Computed values

| Crystal | Symmetry | Case | Functional | Result | measured |
|---|---|---|---|---|---|
| t-HfO2 | - | - | DFT-PBEsol | cell length a 3.566 angstrom; lattice parameter c 5.147 angstrom; theoretical density 10.68 g/cm³; ⟨dNN⟩ 2.067 angstrom | HfO2 (phase not stated): density = 10.01 g/cm³ |
| CdZnO2 | No. 160 | at p = 4 GPa | DFT-PBEsol | cell length a 3.321 angstrom; lattice parameter c 16.93 angstrom; theoretical density 6.463 g/cm³; ⟨dNN⟩ 1.998 angstrom; distance from oxygen to the closest atom in its first coordination shell 1.919 angstrom; distance from O to its farthest first-shell neighbor 2.167 angstrom | - |
| SiAs2CSe5 | No. 156 | - | rev-vdW-DF2 | cell length a 3.702 angstrom; lattice parameter c 15.22 angstrom; theoretical density 5.374 g/cm³; ⟨dNN⟩ 2.538 angstrom | - |
| cubic SrHfO3 | - | at p = 3 GPa | DFT-PBE | cell length a 4.114 angstrom; theoretical density 7.490 g/cm³; ⟨dNN⟩ 2.228 angstrom | SrHfO3 (E2_1 (perovskite type), Pm-3m) at ambient pressure: a = 4.08 Å (listed as cubic, diffraction); SrHfO3 (orthorhombic perovskite, Pnma) at ambient pressure: density = 7.6 g/cm³ |